First-principles data

HSE06+D3 gives monoclinic Cs3BeHBr4 (C2/m) a calculated minimum direct band gap of 5.91 eV and a ρ_calc of 3.93 g/cc.
r2SCAN+U predicts that wulfenite (PbMoO4) (I41/a) has a calculated minimum direct band gap of 3.16 eV.
PBE0 predicts that monoclinic Li2Be(CO3)2 (C2) has a calculated minimum direct band gap of 8.00 eV and a ρ_calc of 1.95 g/cc.
r2SCANh predicts that cubic Zn4Al6S13 (I-43m) has a calculated minimum direct band gap of 3.34 eV, a ρ_calc of 2.65 g/cc and an energy above the convex hull of competing phases of 130 meV per atom.
DFT-HSE06 predicts that rhombohedral NaLaTc2O6 (R32) has a calculated minimum direct band gap of 2.70 eV.
DFT-HSE06 predicts that rhombohedral Ho3SbS6 (R3) (remark: 4f levels left out) has a calculated minimum direct band gap of 2.71 eV.
DFT-HSE06 predicts that Li2Ba2ZnAs4 (Ibam) has a calculated minimum direct band gap of 0.54 eV.
DFT-HSE06 gives ZnBe2N2 (I-4m2) a calculated minimum direct band gap of 3.60 eV.
DFT-HSE06 predicts that fluorite-type SnO2 (Fm-3m) has a calculated minimum direct band gap of 3.34 eV, a ρ_calc of 7.79 g/cc and an energy above the convex hull of competing phases of 306 meV per atom. In the lab, SnO2 (P42/mnm) shows a band gap of 3.6 eV (n-type). In the lab, SnO2 (rutile, P42/mnm) shows a density of 6.85 g/cm³.
DFT-HSE06 predicts that monoclinic Li5La6O6I13 (Cm) has a calculated minimum direct band gap of 2.40 eV.
DFT-HSE06 gives monoclinic Ag2CuSbS3 (Cc) a calculated minimum direct band gap of 1.92 eV.
DFT-HSE06 predicts that tetragonal SrS·2H2O (P4mm) has a calculated minimum direct band gap of 4.96 eV.
DFT-HSE06 predicts that orthorhombic AlO(OH) (Cmc21) has a calculated minimum direct band gap of 7.24 eV.
PBE+U gives tetragonal Ni2MnF6 (P42/mnm) a calculated minimum direct band gap of 3.91 eV.
DFT-HSE06 predicts that Ca2ZrO4 (Cmc21) has a calculated minimum direct band gap of 4.75 eV.
r2SCAN+U predicts that tetragonal Cs2NiAlO4 (I-4) has a calculated minimum direct band gap of 2.00 eV.
DFT-r2SCAN predicts that triclinic Li3MgTaO5 (P-1) has a calculated minimum direct band gap of 5.27 eV.
DFT-r2SCAN predicts that monoclinic La2ZnRhO6 (P21/c) has a calculated minimum direct band gap of 0.21 eV.
r2SCAN+U predicts that rhombohedral NiFe2TcO6 (R32) has a calculated minimum direct band gap of 1.71 eV.
DFT-r2SCAN gives orthorhombic Rb2CrO4 (Pnma) a calculated minimum direct band gap of 3.42 eV.
DFT-HSE06 predicts that trigonal BeCl2 (P-3m1) has a calculated minimum direct band gap of 7.60 eV.
r2SCAN0 predicts that monoclinic KBPO4F (Cc) has a calculated minimum direct band gap of 9.45 eV, a ρ_calc of 2.67 g/cc and an energy above the convex hull of competing phases of -39 meV per atom.
DFT-HSE06 gives monoclinic Ag2Zr5Se11 (C2/m) a calculated minimum direct band gap of 1.12 eV.
DFT-HSE06 predicts that NaCl-type EuSe has a calculated minimum direct band gap of 1.26 eV and a ρ_calc of 6.40 g/cc. Experiment gives it a density of 6.45 g/cm³ (halite).
DFT-HSE06 gives hexagonal Rb2ThF6 (P-62m) a calculated minimum direct band gap of 8.80 eV.
DFT-PBE predicts that hexagonal CsLaO2 (P63/mmc) has a calculated minimum direct band gap of 3.01 eV.
DFT-HSE06 predicts that orthorhombic NbReS2Br2 (Imm2) has a calculated minimum direct band gap of 0.99 eV.
r2SCAN+U gives orthorhombic Fe2O(AsO4) (Pnnm) a calculated minimum direct band gap of 0.82 eV.
HSEsol gives rhombohedral CsBr7 (R-3m) a calculated minimum direct band gap of 2.27 eV, a ρ_calc of 2.43 g/cc and an energy above the convex hull of competing phases of 124 meV per atom.
r2SCAN+U predicts that tetragonal K2CrSnF6 (I4/mmm) has a calculated minimum direct band gap of 1.77 eV.
DFT-r2SCAN predicts that orthorhombic LiCaAs (Pnma) has a calculated minimum direct band gap of 1.55 eV.
PBE0 gives rhombohedral Ba2CdWO6 (R-3) a calculated minimum direct band gap of 5.61 eV, a ρ_calc of 7.61 g/cc and an energy above the convex hull of competing phases of -30 meV per atom.